Computed values

crystal, case, functional, normal stress (at 0% strain) [GPa], normal stress (at 3% strain) [GPa], normal stress (at 6% strain) [GPa], normal stress (at 9% strain) [GPa], normal stress (at 9.75% strain) [GPa], normal stress (at 10.5% strain) [GPa]
the Σ7 (321)[-111] symmetric tilt grain boundary in bcc Mo, "pulled along its normal at 0 K with the lateral lattice held, 30-site bicrystal 2.7 Å across at its narrowest with boundaries 13 Å apart, 450 eV cutoff, strain counted from the clean bicrystal's length, tension positive", RPBE, -0.2, 8.7, 15.8, 21.1, 21.9, 19.5